DFT results

mBEEF gives FeNiGe [P6̄2m, hexagonal] a net magnetic moment of 0.8 μB/atom.

PBEsol predicts that MoRuIr₆Co₄ [P1̄, triclinic] has a net magnetic moment of 0.3 μB/atom.

PBEsol predicts that the (10-10) surface of UCoAl [P-62m] (22.3 Å film) (remark: doubtful) has a net magnetic moment of 0.4 μB/atom.

r2SCAN predicts that the (010) Ba₂RuO₂Se₂ surface [C2/m, monoclinic] (10.0 Å thick film) has a net magnetic moment of 0.3 μB/atom.

PBEsol gives Co₄Pt₃ [I4/mmm, tetragonal] a net magnetic moment of 1.1 μB/atom.

r2SCAN predicts that a (100)-oriented film of Fe₁₀Si (thickness ≈ 10 Å, Ru substituted for the outermost Fe) has a net magnetic moment of 2.3 μB/atom.

HSE06 predicts that Fe₂Co₃Pt₅ [P4/mmm, tetragonal] has a net magnetic moment of 1.5 μB/atom.

PBEsol predicts that CoCu₃Al [I4mm, tetragonal] has a net magnetic moment of 0.3 μB/atom.

r²SCAN+rVV10 predicts that the (112̄0) RuCo₂Ag surface [P3m1, trigonal] (3.9 Å thick film) has a net magnetic moment of 1.4 μB/atom.

r2SCAN gives the (101̄0) MnFeSi surface [P6̄2m, hexagonal] (10.9 Å thick film) a net magnetic moment of 1.8 μB/atom.

PBEsol predicts that the (110) CrCo₅Al₄ surface [P4/mmm, tetragonal] (4.0 Å thick film) has a net magnetic moment of 0.1 μB/atom.

PBEsol gives the (100) FePt₄ surface [I4/m, tetragonal] (9.2 Å thick film) a net magnetic moment of 0.8 μB/atom.

MS2 gives the (101) surface of tetragonal Fe2B [I4/mcm] (4.8 Å film) a net magnetic moment of 1.6 μB/atom.

BEEF-vdW predicts that a sheet of VTe5 [Cmcm] (2 layers) has a net magnetic moment of 0.2 μB/atom.

r²SCAN+rVV10 gives the (100) Sr₂NiO₃Cl surface [P4/nmm, tetragonal] (5.7 Å thick film) a net magnetic moment of 0.2 μB/atom.

PBEsol predicts that the (100) surface of TiVAl2 [I4/mmm] (5.8 Å film) has a net magnetic moment of 0.1 μB/atom.

PBEsol+SOC gives the (101) SmCo₂Ge₂ surface [I4/mmm, tetragonal] (3.7 Å thick film) a net magnetic moment of 1.3 μB/atom.

r2SCAN gives VNbO₄ [Pbcn, orthorhombic] a net magnetic moment of 0.3 μB/atom.

BEEF-vdW gives SmRh [Pm3̄m, cubic] a net magnetic moment of 2.8 μB/atom.

HSE06 predicts that the (010) LiFeAl₂O₆ surface [C2/m, monoclinic] (4.2 Å thick film) (remark: not the ground state) has a net magnetic moment of 0.3 μB/atom.

r²SCAN+rVV10 predicts that Mn₂Rh₂CoIrSi₂ [P4̄m2, tetragonal] has a net magnetic moment of 1.3 μB/atom.

PBEsol gives the (110) TiAu₃Zn₂ surface [P4/mmm, tetragonal] (8.6 Å thick film) a net magnetic moment of 0.2 μB/atom.

r²SCAN+rVV10 gives Mn₃Re₃Cd₂Ge₄ [Cmmm, orthorhombic] a net magnetic moment of 0.9 μB/atom.

vdW-DF2 gives the (110) Rh₂CoAl₃ surface [P4/mmm, tetragonal] (8.3 Å thick film) a net magnetic moment of 0.0 μB/atom.